At the DFT-r2SCAN level, the ordered Ge0.5Si0.5O2 (100) surface (space group Cmmm) (9.2 Å film) shows a calculated lowest direct bandgap of 3.416 eV.
According to HSE06@PBE, the cotunnite F2Sr (010) surface (3.8 Å film) has a calculated lowest direct bandgap of 8.899 eV.
Measurements on bulk C (diamond, Fd-3m) find a smallest direct gap of 7.3 eV. According to DFT-r2SCAN, the C (111) surface (space group Fd-3m) (12.3 Å film, hydrogen-capped) has a calculated lowest direct bandgap of 3.125 eV.
According to DFT-r2SCAN, the CaCuP (11-20) surface (space group P63/mmc) (4.0 Å film) has a calculated lowest direct bandgap of 1.215 eV.